First-principles data

Compound & Theory & Remark & Result \\
\hline
Sb-doped ZnTe (10^18.02 cm⁻³) grown at 550 °C with an anion share of 1 & VASP (PBEsol) & - & log₁₀ of the free-hole density n$_h$ in cm⁻³ 18.27; acceptor ionization energy E$_A$ 0.0632 eV; supersaturation in energy terms 0.742 eV \\
Si:Ga ([Ga] = 10^20.45 cm⁻³) grown at 900 °C & our DFT code (r2SCAN) & - & log₁₀ of the free-hole density n$_h$ in cm⁻³ 20.45; acceptor ionization energy E$_A$ 0.0398 eV \\
WS2, doped with 10^20.6 cm⁻³ Ta, grown at 1000 °C with anion share 0.8 and 10^−3.5 bar of hydrogen, annealed at 425 °C & VASP (PBEsol) & hydrogen from H2 or its compound with the anion, whichever gives it the lower chemical potential & log₁₀ of the free-hole density n$_h$ in cm⁻³ 20.60; log10 of the solubility limit in cm⁻³ 20.92; supersaturation in energy terms -0.249 eV \\
Be-doped GaAs (10^17.8 cm⁻³) grown at 850 °C with an anion share of 0.5 & our DFT code (r2SCAN) & - & log₁₀ of the free-hole density n$_h$ in cm⁻³ 17.75; acceptor ionization energy E$_A$ 0.0202 eV; log10 of the solubility limit in cm⁻³ 20.64; supersaturation in energy terms -1.28 eV \\
Li-doped ZnSe (10^19.5 cm⁻³) grown at 1000 °C with an anion share of 1 & HSE (33% exact exchange) defect energies with mass action & - & log₁₀ of the free-hole density n$_h$ in cm⁻³ 18.18; log10 of the solubility limit in cm⁻³ 20.42; supersaturation in energy terms -0.175 eV \\
Ge-doped GaSb (10^19.65 cm⁻³) grown at 650 °C with an anion share of 0 & HSE (33% exact exchange) defect energies in mass action & - & log₁₀ of the free-hole density n$_h$ in cm⁻³ 19.65; log₁₀ of the concentration of compensating charges in cm⁻³ 15.85; supersaturation in energy terms -0.315 eV \\
diamond (C), doped with 10^19 cm⁻³ Be, grown at 1700 °C & VASP (PBEsol) & - & log₁₀ of the free-hole density n$_h$ in cm⁻³ 12.73; supersaturation in energy terms 3.13 eV \\
4H-SiC crystal grown at 1600 °C (anion share 1) with Al incorporated at 10^18.6 cm⁻³ & VASP (PBEsol) & - & log₁₀ of the free-hole density n$_h$ in cm⁻³ 17.91; log₁₀ of the concentration of compensating charges in cm⁻³ 12.53; supersaturation in energy terms -0.973 eV \\